First-principles data

Q: What does r2SCAN give for a V_In^× center (site 1 of 7) in In7N6As (P1, No. 1) (calculated in a cell of 28 atoms)?
A: The mean radial shift ⟨Δr⟩ of the defect's first neighbours (negative if inward) is -0.296 Å and the greatest distance moved by any host atom is 2.226 Å.